reaction of OH⁻(aq) with the low-k SiOCH model cluster Si(CH$_3$)(OH)$_2$-OSiH$_3$ that cleaves the Si–O bond, with 1 more explicit water and 1 M etchant, adduct-forming associative path by LC-ωPBE-D3(BJ)/SMD//B3LYP-D4 (remark: this method missed its lab check; the change with temperature is unreliable; with so few waters the barrier may be far off) → log₁₀(k$_{TST}$/s⁻¹) per bond (80 °C, [etchant] = 1 M) 4.5